First-principles data

| Compound | Space group | Method | Average Bader volume of Pr [Å^3] | Average Bader volume of Mn [Å^3] | Average Bader volume of O [Å^3] |
|---|---|---|---|---|---|
| PrMn2O5 | Pbam | r2SCAN+U | 16.2 | 8.0 | 12.5 |